Computed values

2H-strontium nickelate; RPA@r2SCAN; energy of formation -1.85 eV/atom
InAlB4N6 in P3m1, Pb substituting for Al, 1 in 4; r²SCAN; lattice constant a 2.821 Å; lattice constant c 14.49 Å; mean distance from the doped site to its 4 nearest neighbours 2.053 Å; change in volume per atom 3.409 %
Al2GeTe(110) surface in I-42d, 19.0 Å thick; r²SCAN; ionization energy 5.04 eV
Zn2HfO4 in C2/m; MS-B86bl; volume 13.0 Å³/atom
K2TlCl3 in Immm; r2SCAN+D3(BJ)-ATM; computed band gap 4.33 eV
Sr4AuN2I in R-3m; HSE; computed widest gap near the Fermi level 1.371 eV; computed gap between filled and empty levels 1.371 eV
Zr4GaC2 in Cmcm, Va_Zr^× defect (4-fold site), 42 atoms per supercell, pure elements as reference; r2SCAN+SOC (remark: doubtful: it includes the strain energy of another functional's geometry); defect formation energy 6.28 eV
α-CTa2(11-20) surface, 4.6 Å thick; GGA-PBEsol; surface energy 3.71 J/m2
K2PbSn2Se4 in C2/m; MACE-MPA-0 (machine-learned potential); energy of formation -0.73 eV/atom
Rh4PtGa5 in P4/mmm, (110) surface, 6.2 Å film; r²SCAN; surface energy 1.43 J/m2
ordered PbSe0.75Te0.25 in C2/m, Va_Se^× defect (site 2 of 3), 32 atoms per supercell, pure elements as reference; MACE-MPA-0 (machine-learned potential); defect formation energy 1.86 eV
BaMn2Bi2(100) surface in I4/mmm, 9.1 Å thick; HSE12 (remark: not the ground state); net moment 1.88 μB/atom
La3Pt2Pd2Ge4 in Immm, Va_La^× defect (14-fold site), 33-atom host supercell; rMS-RPBEl; density of states within about 0.4 eV of the Fermi level 0.626 states/eV per atom
Ba2AgCu in P-1, C_i^× defect, 32 atoms per supercell, pure elements as reference; PET-OMat-S (machine-learned potential); defect formation energy 1.82 eV
TiNbSi2As2 in P4mm, Mo_Ti defect, 1/4 substitution; r²SCAN; substitution energy 0.88 eV
CaNiCuSi2 in I-4m2, neutral N interstitial, 25-atom cell, from the pure elements; SevenNet-0 (machine-learned potential); defect formation energy -0.37 eV
CdSe in P42/mnm, (001) surface, 6.5 Å film; N12; ionization energy 5.29 eV; vs observed: CdSe (phase not stated): ionisation energy 6.62 eV (photothreshold)
Cs2GeSe4 in P-1, neutral Cs vacancy (site 1 of 2), 28-atom cell, from the pure elements; r²SCAN; defect formation energy 4.04 eV
RuRhAl12 in Amm2, N_i^× defect, 28-atom host supercell; GGA-PBEsol; density of states within about 0.4 eV of the Fermi level 0.289 states/eV per atom
La2Y4Sn3O2(101) surface in I4/mmm, 4.6 Å thick; r²SCAN; density of states within about 0.2 eV of the Fermi level 0.777 states/eV per atom
V5Al3(100) surface in I-4m2, 5.5 Å thick; r²SCAN; mean distance to the nearest neighbour 2.570 Å; distance between the film's outermost nuclei 3.921 Å; shortest distance between two atoms 2.427 Å
rock-salt GaTe in Fm-3m, Au substituting for Ga, 1 in 16; AM05 (remark: doubtful: it includes the strain energy of another functional's geometry); substitution energy 0.18 eV
Sc5SiTe4 in I4/m; HSE (remark: doubtful: it includes the strain energy of another functional's geometry); energy of formation -1.24 eV/atom
cesium tellurium iodide in Fm-3m, Te_i^× defect, 36-atom host supercell; r²SCAN; largest shift of a host atom 1.677 Å